Simulation summary

formula & system & theory & remark & A$_{iso}$(²⁹Si) [MHz] & ²⁹Si anisotropic HFCC A$_{aniso}$ (A∥ = A$_{iso}$ + 2A_aniso) [MHz] \\
\hline
4H-SiC & pair made of the carbon self-interstitial and vanadium substituting for silicon, 4H polytype, charge +1, spin 1, on the quasi-cubic site of Si, about C3v symmetry, nucleus: Si with 4 C at 1.85 to 1.90 Å, 3.21 Å from the atom with the most spin, mean of 6 alike & DD-PBE0 on HSE06 geometries & the ground state is unsure; the isotropic part lacks core polarization & -7.45 & -0.43 \\